Computed values

Formula; Space group; Functional; Electron effective mass m* [m₀]
AgInSTe; I2_12_12_1; PBE+D3; 0.06